First-principles data

Ti2ScN in R-3m / r²SCAN / elastic Debye temperature θD 509.1 K
orthorhombic ZrCoGa₂ in Cmcm / HSE06 / elastic Debye temperature θD 420.4 K
weberite-type La₃NbO₇ in Pnma / HSE06 / elastic Debye temperature θD 426.8 K
rhombohedral InGa₃N₄ in R3m / PBEsol / elastic Debye temperature θD 524.2 K